DFT results

high-pressure spodumene (LiAlSi2O6)
functional: r²SCAN
E_above_hull: 7 meV per atom
crystal binding energy relative to isolated atoms: 6.18 eV per atom
ρ: 3.20 g/cm^3
lab value: LiAlSi2O6 (spodumene, C2/c): density 3.15 g/cm³ (specific gravity)

Ca2ScGaS5 (Cmc21)
functional: r²SCAN
average Bader volume of Ca: 13.7 Å³
average Bader volume of Sc: 10.1 Å³
average Bader volume of Ga: 11.7 Å³
average Bader volume of S: 28.1 Å³

PdCuIn4 (I422)
functional: r²SCAN
G: 23.0 GPa
modulus of elasticity: 63.1 GPa
Poisson's ratio σ: 0.37
ρ: 8.75 g/cm^3
K: 83.5 GPa
elastic anisotropy (universal index): 0.47

Hf3Ti3NiSb2 (P-62m)
functional: r²SCAN
principal EFG component V_zz at the Sb site: 5.99 ×10²¹ V/m²
Sb quadrupolar asymmetry parameter η_Q: 0.18
Sb NQCC (absolute value): 78.6 MHz
highest Sb NQR frequency: 23.4 MHz